First-principles data

[r2SCAN+rVV10] Am₂Bi (#139): L* (CIELAB colour) = 66, colour parameter a* = -2, CIELAB b* = -3, metric chroma C*_ab = 4
[r2SCAN meta-GGA] Y₃ScFe₈ (#160): Fermi-level density of states = 1.07 per eV per atom
[HSE06 hybrid DFT] Pb₂PoS (#166): calculated smallest direct gap = 0.73 eV, calculated band gap including spin-orbit coupling = 0.00 eV
[r2SCAN meta-GGA] BaIn (#63): L* (CIELAB colour) = 78, colour parameter a* = -1, CIELAB b* = -3, metric chroma C*_ab = 3
[r2SCAN meta-GGA] Ba2Pd6AuP (C2/m): cell volume per atom = 21.7 A^3/atom
[r2SCAN meta-GGA] Zr₅Rh₄Cu (#123): absorption cross section per unit volume of a small sphere in water from 400 to 700 nm = 20 μm²/μm³, absorption cross section per unit volume of a small sphere in water from 700 to 1350 nm = 4.7 μm²/μm³
[r2SCAN shifted to the HSE06 gap] lithium hexafluoroplatinate(IV) (Li₂PtF₆) (#136): ordinary-ray index of refraction at a wavelength of 589 nm = 1.63, c-axis refractive index at 589 nm = 1.70; vs experimental value: refractive index 1.61 (single crystal, middle principal value), refractive index 1.566 (single crystal, least principal value)
[r2SCAN meta-GGA] La₂MnPd₃Sb₄ (#115): cell volume per atom = 23.2 A^3/atom
[r2SCAN meta-GGA] NiCuZn4 (C2/m): L* (CIELAB colour) = 77, colour parameter a* = 4, CIELAB b* = -4, metric chroma C*_ab = 6
[r2SCAN+U+rVV10] CrSO4·5H2O (P-1): Curie temperature = 0.72 K, T_MF = 1.2 K, paramagnetic Curie temperature θ_p = 1.2 K, spin wave (SW) bandwidth W_SW = 0.27 meV, spin-wave stiffness = 0.65 meV Å², exchange stiffness = 0.01 pJ/m
[r2SCAN meta-GGA] Sc₂RhIrIn₄ (#38): formation energy per atom = -0.60 eV/atom
[r2SCAN+U] MnRhTiO₆ (#163): bulk modulus divided by modulus of rigidity = 1.80, speed of longitudinal sound waves = 8.18 km/s, shear wave velocity = 4.62 km/s, mean acoustic wave velocity = 5.14 km/s, Debye temperature = 715 K, lower limit of lattice thermal conductivity = 2.1 W m-1 K-1
[r2SCAN shifted to the HSE06 gap] silver tantalate (AgTaO₃) (#148): static refractive index n(0) = 2.10, high-frequency dielectric constant = 4.41, refractive index at a wavelength of 589 nm = 2.16, birefringence Δn at long wavelengths = 0.048, birefringence value (Δn) at λ = 589 nm = 0.044, V_d = 28
[r2SCAN+rVV10] AgScTe₃ (#11): interband imaginary permittivity ε″ at 3 eV = 14, interband imaginary permittivity ε″ at 5 eV = 6.0
[r2SCAN+rVV10] Np₂SnCl₈ (#12): local magnetic moment on Np = 3.70 μ_B
[r2SCAN meta-GGA] La₃Mg₃IrPt₂ (#189): Drude plasma frequency = 3.00 eV, √⟨v_F²⟩ = 3.52 ×10⁵ m/s, figure of merit ρ_0λ = 20.4 ×10⁻¹⁶ Ω m², lowest plasma frequency ω_p = 2.72 eV, maximum plasma energy ħω_p = 3.50 eV, ρλ product along the best axis = 14.7 ×10⁻¹⁶ Ω m²